| Formula | Symmetry | Functional | Remark | E_mix (ref. InGaS2 and NaGaS2, both I4/mcm) [meV atom⁻¹] |
|---|---|---|---|---|
| sodium indium gallium sulfide (NaInGa2S4) | No. 87 | hybrid DFT (HSE06) | doubtful: the cell and its end members may not have kept one structure | 74.68 |